We ran DFT (r2SCAN) on the (010) surface of CoNi₂Se₄ (space group C2/m) (d_slab = 7.2 Å) and found that its nearest-neighbor distance averaged over all atoms is 2.291 Å, its film thickness (nucleus to nucleus) is 5.751 Å and its closest atom–atom distance is 2.224 Å.
When the (10-11) surface of NbAu4 (space group R-3m) (10.0 Å film) is calculated with DFT (r2SCAN), the nearest-neighbor distance averaged over all atoms is 2.794 Å, the film thickness (nucleus to nucleus) is 9.764 Å and the closest atom–atom distance is 2.719 Å.
When the (11-20) surface of BaRhBiO6 (space group P312) (10.8 Å film) is calculated with DFT (PBEsol), the nearest-neighbor distance averaged over all atoms is 1.991 Å, the film thickness (nucleus to nucleus) is 10.65 Å and the closest atom–atom distance is 1.708 Å.
When the (001) surface of TaAsTe (space group Immm) (d_slab = 19.3 Å) is calculated with DFT (r2SCAN), the nearest-neighbor distance averaged over all atoms is 2.766 Å, the film thickness (nucleus to nucleus) is 18.37 Å and the closest atom–atom distance is 2.640 Å.
We ran DFT (r2SCAN) on the (112̄0) surface of Ni₃AuSn₆ (space group R3̄m) (d_slab = 8.5 Å) and found that its nearest-neighbor distance averaged over all atoms is 2.595 Å, its film thickness (nucleus to nucleus) is 6.790 Å and its closest atom–atom distance is 2.508 Å.
We ran DFT (PBEsol) on a (112̄0)-oriented film of Pt₇Ni₂ (~7 Å thick ({211} of the parent cubic lattice), outermost Pt replaced by Pd) and found that its nearest-neighbor distance averaged over all atoms is 2.587 Å, its geometric thickness (center to center of the outermost atoms) is 6.097 Å and its minimum distance d_min from a substitution site to any atom in the rest of the slab is 2.623 Å.
When the (112̄0) surface of ordered Ca₂AgIn₀.₅Ga₀.₅ (space group R3̄m) (d_slab = 7.8 Å) is calculated with DFT (r2SCAN), the nearest-neighbor distance averaged over all atoms is 3.099 Å, the film thickness (nucleus to nucleus) is 5.526 Å and the closest atom–atom distance is 2.961 Å.
We ran DFT (r2SCAN) on the (100) surface of ordered Cd₀.₂Hg₀.₈Te (space group Imm2) (d_slab = 9.2 Å) and found that its nearest-neighbor distance averaged over all atoms is 2.773 Å, its film thickness (nucleus to nucleus) is 7.551 Å and its closest atom–atom distance is 2.761 Å.